[r2SCAN+rVV10] h-BN [P63/mmc], +2% uniaxial strain along [0001]: ΔE vs. the undeformed cell = -0.084 meV per atom, uniaxial tensile stress (negative in compression) = 0.700 GPa
[SevenNet-l3i5 (machine-learned potential)] ZrHfLaRbO6 [Cm, #8], +1.5% [010]/[001] shear strain: ΔE vs. the undeformed cell = 0.483 meV per atom, stress in shear = 1.003 GPa
[PBEsol] SnSiC2 [P63mc], -2.4% biaxial strain in the (0001) plane: ΔE vs. the undeformed cell = 20.48 meV per atom, mean in-plane stress σ∥ (positive = tensile) = -10.87 GPa
[r2SCAN] SnSi3CGe3 [Pmm2, #25], ε_biax = -3.6% in the (001) plane (remark: doubtful): ΔE vs. the undeformed cell = 28.29 meV per atom
[r2SCAN+D3(BJ)] BiSbTe3 [P3m1, #156], uniaxially strained by +4.5% along [11-20]: ΔE vs. the undeformed cell = 10.50 meV per atom, uniaxial tensile stress (negative in compression) = 2.188 GPa
[PBE] FeSi-type CoSi, ε_biax = +0.5% in the (001) plane: ΔE vs. the undeformed cell = 0.619 meV per atom, mean in-plane stress σ∥ (positive = tensile) = 1.949 GPa
[PET-MAD-S 1.6 (machine-learned potential)] AlSb, ε = -3% along [111], all other strain components zero: ΔE vs. the undeformed cell = 7.677 meV per atom, uniaxial tensile stress (negative in compression) = -2.913 GPa
[PBEsol] AlIn2As3 [Pm, #6], uniaxially strained by +1.2% along [100]: ΔE vs. the undeformed cell = 0.943 meV per atom, uniaxial tensile stress (negative in compression) = 0.969 GPa
[PET-OMat-S (machine-learned potential)] ZnSiO3 [Ibam], +1.5% uniaxial strain along [100]: ΔE vs. the undeformed cell = 0.473 meV per atom, uniaxial tensile stress (negative in compression) = 0.726 GPa
[LDA] ZrHfCl8 [P2, #3], ε_biax = +2% in the (100) plane: ΔE vs. the undeformed cell = 1.965 meV per atom, mean in-plane stress σ∥ (positive = tensile) = 0.586 GPa
[PBE] Nb2MgO6 [P-42_1m, #113], uniaxially strained by +2.25% along [110]: ΔE vs. the undeformed cell = 5.586 meV per atom, uniaxial tensile stress (negative in compression) = 6.967 GPa
[MACE-MPA-0 (machine-learned potential)] orthorhombic MgSiN2 [Pna21], +1% biaxial strain in the (010) plane: ΔE vs. the undeformed cell = 1.812 meV per atom, mean in-plane stress σ∥ (positive = tensile) = 2.680 GPa
[PET-OMat-S (machine-learned potential)] D023 Al3Hf, ε_biax = +3% in the (110) plane: ΔE vs. the undeformed cell = 20.69 meV per atom, mean in-plane stress σ∥ (positive = tensile) = 6.233 GPa
[Vashishta (force field)] 27R-SiC [R3m], -0.8% uniaxial strain along [11-20]: ΔE vs. the undeformed cell = 0.692 meV per atom, uniaxial tensile stress (negative in compression) = -2.706 GPa
[PBEsol] Hf2ZrTiO8 [C222], +0.8% uniaxial strain along [001]: ΔE vs. the undeformed cell = 0.332 meV per atom, uniaxial tensile stress (negative in compression) = 1.054 GPa
[MACE-MPA-0+D3(BJ) (machine-learned potential)] beta-NaHSO4, +1.2% [100]/[010] shear strain: ΔE vs. the undeformed cell = 0.123 meV per atom, stress in shear = 0.275 GPa
[MACE-MPA-0 (machine-learned potential)] cadmoselite (CdSe), uniaxially strained by +3% along [0001]: ΔE vs. the undeformed cell = 4.540 meV per atom, uniaxial tensile stress (negative in compression) = 1.621 GPa
[PET-OMat-S (machine-learned potential)] Li2TaNbO6 [R-3], +1% biaxial strain in the (0001) plane: ΔE vs. the undeformed cell = 1.451 meV per atom, mean in-plane stress σ∥ (positive = tensile) = 2.112 GPa
[PBEsol] Al6GaAs5Sb2 [R3m, #160], ε_biax = +0.8% in the (0001) plane: ΔE vs. the undeformed cell = 1.321 meV per atom, mean in-plane stress σ∥ (positive = tensile) = 1.088 GPa
[SevenNet-0 (machine-learned potential)] SnGa2Cd3O8 [Cm, #8], ε_biax = +1.2% in the (001) plane: ΔE vs. the undeformed cell = 1.928 meV per atom, mean in-plane stress σ∥ (positive = tensile) = 1.923 GPa
[MACE-MPA-0 (machine-learned potential)] AgLi5O2S [P4/mmm, #123], uniaxially strained by +1.5% along [100]: ΔE vs. the undeformed cell = 0.758 meV per atom, uniaxial tensile stress (negative in compression) = 1.153 GPa
[r2SCAN] MoWO6 [P4cc, #103], ε_biax = -1% in the (100) plane: ΔE vs. the undeformed cell = 1.435 meV per atom, mean in-plane stress σ∥ (positive = tensile) = -1.750 GPa
[PET-MAD-S 1.6 (machine-learned potential)] Na4AuBiS4 [C2/m], -2.4% uniaxial strain along [010]: ΔE vs. the undeformed cell = 3.259 meV per atom, uniaxial tensile stress (negative in compression) = -1.791 GPa
[PET-OMAD-S+D3(BJ) (machine-learned potential)] berndtite (SnS2) [P-3m1, #164], ε_biax = -0.8% in the (0001) plane: ΔE vs. the undeformed cell = 1.230 meV per atom, mean in-plane stress σ∥ (positive = tensile) = -1.152 GPa